Computed values

crystal  symmetry  system  method  remark  result
4H-SiC  P63mc  interstitial Fe, 4H polytype, charge +2, no free-carrier scattering, 1e20 defects/cm³, averaged over directions  HSE06 (partly with r2SCAN force constants) + T-matrix and Boltzmann transport  the same calculation in r2SCAN missed its lab check on dopants that give free carriers; the defect's scattering is probably a little low  lattice thermal conductivity at 300 K (with only the defect's force-constant change, as if it had no mass) 356 W/(m K)
cubic diamond (C)  -  substitutional Na, charge state +1, 2 unpaired electrons, free-carrier scattering neglected, defect concentration 1 × 10²⁰ cm⁻³  PBEsol (partly with r2SCAN force constants) + T-matrix and Boltzmann transport  the same calculation in r2SCAN missed its lab check on dopants that give free carriers; leaves out scattering by the defect's spin or reorientation; rough, as its spin state depends on the k-points; sensitive to a small gap between the defect's levels  lattice thermal conductivity at 300 K (free paths limited by boundaries to 20 nm) 62.0 W/(m K); lattice thermal conductivity at 300 K (free paths limited by boundaries to 100 nm) 164 W/(m K); lattice thermal conductivity at 300 K (free paths limited by boundaries to 1000 nm) 315 W/(m K)
wurtzite GaN  P63mc  Fe on Ga's site, neutral, 5 unpaired electrons, averaged over directions  PBEsol (partly with r2SCAN force constants) + T-matrix and Boltzmann transport  the same calculation in r2SCAN missed its lab check; leaves out scattering by the defect's spin or reorientation  lattice thermal conductivity at 300 K (1e17 defects/cm³) 224 W/(m K); lattice thermal conductivity at 300 K (1e18 defects/cm³) 224 W/(m K); lattice thermal conductivity at 300 K (1e19 defects/cm³) 221 W/(m K); lattice thermal conductivity at 300 K (1e20 defects/cm³) 199 W/(m K); lattice thermal conductivity at 300 K (1e21 defects/cm³) 118 W/(m K)
GaInO4Zn  No. 160  indium vacancies, ordered approximant, net defect charge -3 e, 1×10²⁶ defects/m³, e-ph scattering omitted  PBEsol (partly with r2SCAN force constants) + T-matrix and Boltzmann transport  the same calculation in r2SCAN missed its lab check on dopants that give free carriers; the defect's scattering is probably a little low; the real, disordered material conducts heat much less well; a lower structure may have been missed; this charge state may not be the stable one  lattice thermal conductivity at 300 K (perpendicular to c) 16.4 W/(m K); lattice thermal conductivity at 300 K (along c) 14.0 W/(m K)
c-Si  -  substitutional Er, charge state -1, off-center Er, free-carrier scattering neglected  PBEsol (partly with r2SCAN force constants) + T-matrix and Boltzmann transport  the same calculation in r2SCAN missed its lab check on dopants that give free carriers; rough, as it's largely extrapolated to long waves; from a small supercell, whose images affect the defect strongly; rough, as it relaxed to another structure than r2SCAN's; that move may be an artifact of one k-point; rough, as its distortion may be an artifact of one k-point  lattice thermal conductivity at 300 K (1e21 defects/cm³) 8.83 W/(m K)
alpha-Al2O3  -  interstitial As, charge state +3, free-carrier scattering neglected, directionally averaged  HSE06 (partly with r2SCAN force constants) + T-matrix and Boltzmann transport  the same calculation in r2SCAN missed its lab check on dopants that give free carriers; the defect's scattering is probably a little low  lattice thermal conductivity at 300 K (1e17 defects/cm³) 37.3 W/(m K); lattice thermal conductivity at 300 K (1e18 defects/cm³) 37.0 W/(m K); lattice thermal conductivity at 300 K (1e19 defects/cm³) 34.8 W/(m K); lattice thermal conductivity at 300 K (1e20 defects/cm³) 24.6 W/(m K); lattice thermal conductivity at 300 K (1e21 defects/cm³) 11.8 W/(m K)
wurtzite AlN  No. 186  Fe on the Al site, neutral defect with 5 unpaired electrons, concentration 1 × 10²⁰ cm⁻³, directionally averaged  HSE06 (partly with r2SCAN force constants) + T-matrix and Boltzmann transport  the same calculation in r2SCAN missed its lab check; leaves out scattering by the defect's spin or reorientation  lattice thermal conductivity at 300 K (free paths limited by boundaries to 20 nm) 30.9 W/(m K); lattice thermal conductivity at 300 K (free paths limited by boundaries to 100 nm) 68.0 W/(m K); lattice thermal conductivity at 300 K (free paths limited by boundaries to 1000 nm) 123 W/(m K)
rock salt MgO  -  Co on the Mg site, neutral charge state, spin moment 3 μB, defect density 1×10²⁰ cm⁻³  HSE06 (partly with r2SCAN force constants) + T-matrix and Boltzmann transport  the same calculation in r2SCAN missed its lab check; leaves out scattering by the defect's spin or reorientation  lattice thermal conductivity at 300 K (with only the defect's mass change) 47.5 W/(m K); lattice thermal conductivity at 300 K (with only the defect's force-constant change) 53.1 W/(m K)
cubic In2O3  -  Y on the In site, 1 × 10²⁰ cm⁻³ neutral defects on C2 indium sites  PBEsol (partly with r2SCAN force constants) + T-matrix and Boltzmann transport  the same calculation in r2SCAN missed its lab check  lattice thermal conductivity at 300 K (free paths limited by boundaries to 20 nm) 3.60 W/(m K); lattice thermal conductivity at 300 K (free paths limited by boundaries to 100 nm) 6.05 W/(m K); lattice thermal conductivity at 300 K (free paths limited by boundaries to 1000 nm) 10.2 W/(m K)
BN  F-43m  interstitial P, charge +1, no free-carrier scattering  PBEsol (partly with r2SCAN force constants) + T-matrix and Boltzmann transport  the same calculation in r2SCAN missed its lab check on dopants that give free carriers; the defect's scattering is probably a little low  lattice thermal conductivity at 300 K (1e17 defects/cm³) 864 W/(m K); lattice thermal conductivity at 300 K (1e18 defects/cm³) 827 W/(m K); lattice thermal conductivity at 300 K (1e19 defects/cm³) 614 W/(m K); lattice thermal conductivity at 300 K (1e20 defects/cm³) 247 W/(m K)